Calculated properties

According to DFT (LDA), TaSn$_2$S$_6$ (P$\bar{3}$m1, trigonal) has a N(E) within ~0.2 eV of E$_F$ of 0.230 states/eV per atom.